a (101)-oriented manganese aluminum surface in P4/mmm (10.7 Å slab) was studied in HISS (remark: doubtful: it includes the strain energy of another functional's geometry), where its γ_surf equals 1.1 J/m2.